First-principles data

Trimethylgallium adsorbed on a-HfO$_{2}$ (6.7 OH/nm²) (A = 1.19 nm² per cell) was studied in transition-state theory on optB88-vdW//r²SCAN+rVV10 (remark: not checked against measurements; one patch of a glass that a learned potential made), where its Arrhenius E$_{a}$ for molecular desorption at 250 °C equals 0.94 eV, its log10 of the first-order rate constant for molecular desorption in s⁻¹ at 150 °C equals 6.8, its log10 of the first-order rate constant for molecular desorption in s⁻¹ at 250 °C equals 9.0, its log10 of the first-order rate constant for molecular desorption in s⁻¹ at 350 °C equals 10.4 and its log10 of the first-order rate constant for molecular desorption in s⁻¹ at 450 °C equals 11.4.
Within transition-state theory on optB88-vdW//r²SCAN+rVV10, dicarbonyl(cyclopentadienyl)(ethyl)ruthenium adsorbed on a full inhibitor layer of bis(dimethylamino)dimethylsilane (bound by SiMe2(NMe2)2 → SiC6H17N2* + ½ H2; 1.9 per nm²) on bare Ru(0001) (1.57 nm² cell) (remark: not checked against measurements; with estimated vibrations) is found to have an Arrhenius E$_{a}$ for molecular desorption at 250 °C of 0.66 eV, a log10 of the first-order rate constant for molecular desorption in s⁻¹ at 150 °C of 10.1, a log10 of the first-order rate constant for molecular desorption in s⁻¹ at 250 °C of 11.6 and a log10 of the first-order rate constant for molecular desorption in s⁻¹ at 350 °C of 12.6.
Within transition-state theory on HSE06-D3(BJ)//r²SCAN+rVV10, dicarbonyl(methylcyclopentadienyl)(nitrosyl)molybdenum adsorbed on a-SiO$_{2}$ (4.1 OH/nm²) (A = 1.45 nm² per cell) (remark: not checked against measurements; one patch of a glass that a learned potential made; the slab has a lower form) is found to have an Arrhenius E$_{a}$ for molecular desorption at 250 °C of 1.22 eV, a log10 of the first-order rate constant for molecular desorption in s⁻¹ at 150 °C of 4.7, a log10 of the first-order rate constant for molecular desorption in s⁻¹ at 250 °C of 7.5, a log10 of the first-order rate constant for molecular desorption in s⁻¹ at 350 °C of 9.4 and a log10 of the first-order rate constant for molecular desorption in s⁻¹ at 450 °C of 10.7.
Within transition-state theory on HSE06-D3(BJ)//r²SCAN+rVV10, butanoic acid adsorbed on amorphous Al2O3 with 7.2 OH per nm² (1.11 nm² cell) (remark: not checked against measurements; one patch of a glass that a learned potential made; the slab has a lower form) is found to have an Arrhenius E$_{a}$ for molecular desorption at 250 °C of 1.45 eV, a log10 of the first-order rate constant for molecular desorption in s⁻¹ at 150 °C of 1.6, a log10 of the first-order rate constant for molecular desorption in s⁻¹ at 250 °C of 4.9, a log10 of the first-order rate constant for molecular desorption in s⁻¹ at 350 °C of 7.1 and a log10 of the first-order rate constant for molecular desorption in s⁻¹ at 450 °C of 8.7.
Within transition-state theory on rev-vdW-DF2//r²SCAN+rVV10, MoO2Cl2 adsorbed on a full inhibitor layer of butanoic acid (bound by nPrCOOH + NH2* → C4H7O2* + NH3; 4.3 per nm²) on amorphous Si$_{3}$N$_{4}$ with 4.3×10¹⁴ cm⁻² NH$_{2}$ and 4.3×10¹⁴ cm⁻² NH (A = 1.16 nm² per cell) (remark: not checked against measurements; one patch of a glass that a learned potential made; the slab has a lower form; with estimated vibrations) is found to have an Arrhenius E$_{a}$ for molecular desorption at 400 °C of 0.75 eV, a log10 of the first-order rate constant for molecular desorption in s⁻¹ at 250 °C of 10.3, a log10 of the first-order rate constant for molecular desorption in s⁻¹ at 400 °C of 11.9 and a log10 of the first-order rate constant for molecular desorption in s⁻¹ at 550 °C of 12.9.
Within transition-state theory on r²SCAN+rVV10, bis(ethylbenzene)molybdenum adsorbed on a full inhibitor layer of acetylacetone (enol) (bound by Hacac → C5H7O2* + ½ H2; 3.4 per nm²) on bare TiN(100) (1.78 nm² cell) (remark: not checked against measurements; with estimated vibrations) is found to have an Arrhenius E$_{a}$ for molecular desorption at 250 °C of 0.56 eV, a log10 of the attempt frequency for molecular desorption in s⁻¹ at 250 °C of 18.4, a log10 of the first-order rate constant for molecular desorption in s⁻¹ at 150 °C of 11.7 and a log10 of the first-order rate constant for molecular desorption in s⁻¹ at 250 °C of 13.0.
ZrCl4 adsorbed on a full inhibitor layer of butanethiol (bound by BuSH → C4H9* + S* + ½ H2; 2.7 per nm²) on bare W(110) surface (A = 1.48 nm² per cell) was studied in transition-state theory on rev-vdW-DF2//r²SCAN+rVV10 (remark: not checked against measurements; with estimated vibrations), where its Arrhenius E$_{a}$ for molecular desorption at 250 °C equals 0.75 eV, its log10 of the first-order rate constant for molecular desorption in s⁻¹ at 150 °C equals 8.7, its log10 of the first-order rate constant for molecular desorption in s⁻¹ at 250 °C equals 10.5 and its log10 of the first-order rate constant for molecular desorption in s⁻¹ at 350 °C equals 11.6.
H2O adsorbed on a full inhibitor layer of ethanethiol (bound by EtSH → C2H5S* + ½ H2; 6.1 per nm²) on bare Cu(111) surface (A = 1.48 nm² per cell) was studied in transition-state theory on optB88-vdW//r²SCAN+rVV10 (remark: r2SCAN+rVV10 missed its lab check on layers' densities and losses), where its Arrhenius E$_{a}$ for molecular desorption at 250 °C equals 0.03 eV, its log10 of the first-order rate constant for molecular desorption in s⁻¹ at 150 °C equals 12.8, its log10 of the first-order rate constant for molecular desorption in s⁻¹ at 250 °C equals 12.9, its log10 of the first-order rate constant for molecular desorption in s⁻¹ at 350 °C equals 12.9 and its log10 of the first-order rate constant for molecular desorption in s⁻¹ at 450 °C equals 12.9.